Compound  Space group  System  Functional  Remark  Result
gas-phase reaction Ga(OiPr) → GaH + Me2CO  -  -  r²SCAN-D4//PBE0-D3(BJ)  not checked against measurements  reaction enthalpy change, ΔH_rxn (298 K) 186.3 kJ mol⁻¹
cyclo[CH2CH2CH2CHCHCH] adsorbed on Mo/N-terminated β-Mo2N(001)  -  -  RPBE//rev-vdW-DF2  the same calculation in rev-vdW-DF2 missed its lab check  ΔE_form (ref. CH₄(g) and H₂(g)) 6.15 eV
Cl dopant at the O site of amorphous In-Ga-O with cation ratio In:Ga = 3:1  -  mean over sites, Fermi level at the conduction band minimum, against ½Cl₂ and ½O₂  HSE06  a learned potential made the glass; not checked against measurements; the sites that gave a value needn't be typical; some sites trap no further electrons; some of its traps are shallow in r2SCAN, and may ionise in a larger cell  formation energy in charge state -1 3.79 eV
SiMeCl3 adsorbed on Si0.5Ge0.5(100)-(2×1), with one H on each dimer atom  -  non-dissociative adsorption, θ = 0.82 nm⁻²  r²SCAN+rVV10  one random arrangement of the alloy  Bader charge on the adsorbate (net, positive for electron loss) -0.02 e; change in vacuum level on adsorption -0.31 eV
supported Mo_2 on the bare CoSi₂(111) surface terminated by the Si-Co-Si trilayer  -  lowest-energy flat-lying configuration  r²SCAN+rVV10  the flat form isn't level  d_min(Mo-Mo) in the cluster 2.36 angstrom; nearest-neighbour distance to surface Co 2.36 angstrom; net Bader charge of the cluster 0.63 e; net spin magnetization of the cluster by Hirshfeld partitioning 0.6 μB; E_adh (vs. isolated cluster at its as-adsorbed geometry, positive if bound) 7.78 eV
YMoC2  Pnma  r2SCAN structure, axes b < a < c  r²SCAN  -  ⟨vF⟩ 4.39 ×10⁵ m/s
OH-covered monoclinic HfO₂(1̄11) (2.3 terminal OH nm⁻², 2.3 bridging OH nm⁻²)  -  band of the antisymmetric C-H stretch of CH3 bonded to N (the higher in wavenumber of 2 such; 2 modes per cell) at the reacting site after the step O-H* + SiMe2(NMe2)2 → O-SiMe2(NMe2)* + HNMe2, slab model with a cell area of 1.3 nm²  GGA-PBEsol  such values missed their lab check in r2SCAN+rVV10; the product may have lower forms  ω_harm (intensity-weighted mean) 3050 cm⁻¹
c-In₂O₃  -  As(In) defect, 1 × 10²⁰ cm⁻³ defects in the +2 charge state on S₆ indium sites, excluding phonon scattering by free carriers  r²SCAN + T-matrix and Boltzmann transport  this method missed its lab check on dopants that give free carriers; the defect's scattering is probably a little low  phonon thermal conductivity at 200 K 20.4 W/m·K; phonon thermal conductivity at 400 K 9.11 W/m·K; phonon thermal conductivity at 600 K 6.11 W/m·K